{"compound": "absorbed moisture (a single H2O, molecular or as two -OH groups) in InGaZnO₄ quenched to the amorphous state at 3 K/ps", "system": "at a site beside a void where it rests at charge 0 as two hydroxyls, with O bonded to Ga at 1.90 Å, In at 2.29 Å, and O bonded to Ga at 1.99 Å, Ga at 2.05 Å, Zn at 2.21 Å", "method": "r2SCAN meta-GGA", "remark": "a learned potential made the glass; not checked against measurements, and a related check on crystals missed; one site in one model", "energy of the dissociated state (two OH groups) relative to the molecular state [eV]": -0.51}